{"compound": "amorphous Si₃N₄ surface with 4.3 F atoms and 4.3 NH groups per nm²", "system": "reaction N-H* + HfCp(NMe2)3 → N-Hf(C5H5)(NMe2)2* + HNMe2 (HfCp(NMe2)3 = (cyclopentadienyl)tris(dimethylamido)hafnium), 1.16 nm² cell", "method": "rev-vdW-DF2//r²SCAN+rVV10", "remark": "r2SCAN+rVV10 missed its lab check on barriers; crowded by its periodic images; its edge-sharing tetrahedra may be unusually reactive; one patch of a glass that a learned potential made; other bonds change too; the adsorbed molecule has a nearly broken bond; the slab has a lower form", "activation barrier from the adsorbed state [eV]": 0.64}